triclinic NaNpO<sub>2</sub>(AsO<sub>4</sub>) [P-1] | r2SCAN meta-GGA | calculated band gap 1.27 eV
tetragonal NaFeCoAs<sub>2</sub> [I-4m2] | HSE06 hybrid DFT | calculated band gap 0.00 eV
monoclinic K<sub>4</sub>Fe<sub>4</sub>(PO<sub>4</sub>)<sub>5</sub> [Cc] | HSE06 hybrid DFT | calculated band gap 1.20 eV
YZrPd2 [P4/mmm] | r2SCAN meta-GGA | calculated band gap 0.00 eV